Crystal  Symmetry  Method  Result
Cr2As  P4/nmm  DFT (r2SCAN)  Cr 3d electron count per atom (filled states) 5.0; band center ε_3d − E_F of occupied Cr states -2.26 eV; As 4s electron count per atom (filled states) 1.6; band center ε_4s − E_F of occupied As states -12.09 eV; As 4p electron count per atom (filled states) 4.0; band center ε_4p − E_F of occupied As states -4.31 eV
Ti5Pd6Sn  #71  DFT (r2SCAN)  Ti 3d electron count per atom (filled states) 2.8; band center ε_3d − E_F of occupied Ti states -1.91 eV; Pd 4d electron count per atom (filled states) 9.2; band center ε_4d − E_F of occupied Pd states -3.84 eV; Sn 5s electron count per atom (filled states) 1.4; band center ε_5s − E_F of occupied Sn states -8.15 eV
AgInBi2  #123  r2SCAN+rVV10  Ag 4d electron count per atom (filled states) 9.8; band center ε_4d − E_F of occupied Ag states -5.13 eV; In 5s electron count per atom (filled states) 1.6; band center ε_5s − E_F of occupied In states -4.41 eV; In 5p electron count per atom (filled states) 1.5; Bi 6s electron count per atom (filled states) 1.9
SrLaAg2Ge2  #164  DFT (r2SCAN)  Ge 4s electron count per atom (filled states) 1.5; band center ε_4s − E_F of occupied Ge states -8.04 eV; Ge 4p electron count per atom (filled states) 3.5; band center ε_4p − E_F of occupied Ge states -1.55 eV
Tl3ZrBr6  #14  r2SCAN+rVV10  Tl 6s electron count per atom (filled states) 1.9; mean energy of the filled thallium 6s states measured from the valence band edge -5.97 eV; Tl 6p electron count per atom (filled states) 0.8; Zr 4d electron count per atom (filled states) 2.7; Br 4p electron count per atom (filled states) 5.4; mean energy of the filled bromine 4p states measured from the valence band edge -4.35 eV
SrPdPt2Si2  P-3m1  DFT (r2SCAN)  Pd 4d electron count per atom (filled states) 9.3; band center ε_4d − E_F of occupied Pd states -3.48 eV; Pt 5d electron count per atom (filled states) 9.0; band center ε_5d − E_F of occupied Pt states -4.07 eV; Si 3p electron count per atom (filled states) 3.0; band center ε_3p − E_F of occupied Si states -3.98 eV
CsAcHgTe3  Cmcm  r2SCAN+rVV10  Cs 5p electron count per atom (filled states) 6.0; mean energy of the filled cesium 5p states measured from the valence band edge -8.19 eV; Hg 5d electron count per atom (filled states) 9.9; mean energy of the filled mercury 5d states measured from the valence band edge -6.65 eV; Ac 6d electron count per atom (filled states) 1.9; Ac 5f electron count per atom (filled states) 0.5
KPrP4O12  #15  DFT (r2SCAN)  K 3p electron count per atom (filled states) 6.0; mean energy of the filled potassium 3p states measured from the valence band edge -11.12 eV; Pr 5d electron count per atom (filled states) 1.1; mean energy of the filled praseodymium 5d states measured from the valence band edge -3.51 eV; P 3p electron count per atom (filled states) 1.1; mean energy of the filled phosphorus 3p states measured from the valence band edge -5.68 eV
Ca3MgGa  Pm-3m  DFT (r2SCAN)  Ga 4s electron count per atom (filled states) 1.7; band center ε_4s − E_F of occupied Ga states -5.71 eV; Ga 4p electron count per atom (filled states) 3.7; band center ε_4p − E_F of occupied Ga states -1.14 eV
Sr2SiTe2Se2  P21/m  r2SCAN+rVV10  Si 3p electron count per atom (filled states) 2.4; Te 5s electron count per atom (filled states) 1.8; mean energy of the filled tellurium 5s states measured from the valence band edge -10.63 eV; Te 5p electron count per atom (filled states) 4.9; mean energy of the filled tellurium 5p states measured from the valence band edge -1.94 eV; Se 4p electron count per atom (filled states) 4.9
Fr2RbBiF6  #14  DFT (r2SCAN)  Rb 4p electron count per atom (filled states) 6.0; mean energy of the filled rubidium 4p states measured from the valence band edge -8.36 eV; Bi 6s electron count per atom (filled states) 1.9; mean energy of the filled bismuth 6s states measured from the valence band edge -7.13 eV; Bi 6p electron count per atom (filled states) 1.0; mean energy of the filled bismuth 6p states measured from the valence band edge -3.78 eV
YFe2Ge2  #139  DFT (r2SCAN)  Y 4d electron count per atom (filled states) 2.2; band center ε_4d − E_F of occupied Y states -2.75 eV; Fe 3d electron count per atom (filled states) 6.7; band center ε_3d − E_F of occupied Fe states -2.76 eV; Ge 4s electron count per atom (filled states) 1.4; band center ε_4s − E_F of occupied Ge states -9.42 eV
Tl2ZrI4Br2  C2/m  r2SCAN+rVV10  Tl 6s electron count per atom (filled states) 2.0; mean energy of the filled thallium 6s states measured from the valence band edge -4.07 eV; Tl 6p electron count per atom (filled states) 0.8; Zr 4d electron count per atom (filled states) 2.6; I 5p electron count per atom (filled states) 5.2; mean energy of the filled iodine 5p states measured from the valence band edge -1.44 eV
Ti3BO  Cmcm  DFT (r2SCAN)  Ti 3d electron count per atom (filled states) 2.8; band center ε_3d − E_F of occupied Ti states -1.90 eV; B 2p electron count per atom (filled states) 2.8; band center ε_2p − E_F of occupied B states -2.48 eV; O 2p electron count per atom (filled states) 4.9; band center ε_2p − E_F of occupied O states -7.40 eV
Ni3Sn(PO4)4  #6  r2SCAN+U  Ni 3d electron count per atom (filled states) 8.1; band center ε_3d − E_F of occupied Ni states -3.03 eV; Sn 5s electron count per atom (filled states) 0.6; band center ε_5s − E_F of occupied Sn states -8.52 eV; Sn 5p electron count per atom (filled states) 0.9; band center ε_5p − E_F of occupied Sn states -5.98 eV
C8H10Br2MnN4O2  #15  r2SCAN+rVV10  N 2p electron count per atom (filled states) 3.2; mean energy of the filled nitrogen 2p states measured from the valence band edge -5.23 eV; H 1s electron count per atom (filled states) 0.5; mean energy of the filled hydrogen 1s states measured from the valence band edge -7.02 eV; Br 4p electron count per atom (filled states) 5.6; mean energy of the filled bromine 4p states measured from the valence band edge -1.96 eV
SrPd3P  P4mm  DFT (r2SCAN)  Pd 4d electron count per atom (filled states) 9.4; band center ε_4d − E_F of occupied Pd states -3.05 eV; P 3p electron count per atom (filled states) 3.8; band center ε_3p − E_F of occupied P states -4.43 eV
Rb3SF  #127  r2SCAN+rVV10  Rb 4p electron count per atom (filled states) 6.0; mean energy of the filled rubidium 4p states measured from the valence band edge -10.92 eV; S 3p electron count per atom (filled states) 5.4; mean energy of the filled sulfur 3p states measured from the valence band edge -0.32 eV; F 2p electron count per atom (filled states) 5.9; mean energy of the filled fluorine 2p states measured from the valence band edge -4.18 eV
BaZn3Ga4  #123  DFT (r2SCAN)  Ba 5p electron count per atom (filled states) 6.0; band center ε_5p − E_F of occupied Ba states -13.37 eV; Zn 3d electron count per atom (filled states) 9.9; band center ε_3d − E_F of occupied Zn states -7.47 eV; Ga 4s electron count per atom (filled states) 1.4; band center ε_4s − E_F of occupied Ga states -5.80 eV
ordered CaNi2As0.5P1.5  #115  DFT (r2SCAN)  Ni 3d electron count per atom (filled states) 8.9; band center ε_3d − E_F of occupied Ni states -2.28 eV; As 4s electron count per atom (filled states) 1.7; band center ε_4s − E_F of occupied As states -11.83 eV; As 4p electron count per atom (filled states) 3.8; band center ε_4p − E_F of occupied As states -4.59 eV
ordered Sr0.5Ca0.5PtSn2  #38  DFT (r2SCAN)  Pt 5d electron count per atom (filled states) 9.1; band center ε_5d − E_F of occupied Pt states -3.73 eV; Sn 5s electron count per atom (filled states) 1.6; band center ε_5s − E_F of occupied Sn states -7.51 eV; Sn 5p electron count per atom (filled states) 2.9; band center ε_5p − E_F of occupied Sn states -3.21 eV
CsIn2PuI6  #1  r2SCAN+U  Pu 5f electron count per atom (filled states) 5.3; mean energy of the filled plutonium 5f states measured from the valence band edge -1.59 eV; I 5p electron count per atom (filled states) 5.3; mean energy of the filled iodine 5p states measured from the valence band edge -2.17 eV
Rb3KAg2Sb2  Pm  r2SCAN+rVV10  Rb 4p electron count per atom (filled states) 6.0; mean energy of the filled rubidium 4p states measured from the valence band edge -11.87 eV; K 3p electron count per atom (filled states) 6.0; mean energy of the filled potassium 3p states measured from the valence band edge -14.68 eV; Ag 4d electron count per atom (filled states) 9.9; mean energy of the filled silver 4d states measured from the valence band edge -3.85 eV
Cs2Rb3CuSb2  #166  r2SCAN+rVV10  Sb 5s electron count per atom (filled states) 1.8; mean energy of the filled antimony 5s states measured from the valence band edge -7.78 eV; Sb 5p electron count per atom (filled states) 4.7; mean energy of the filled antimony 5p states measured from the valence band edge -0.80 eV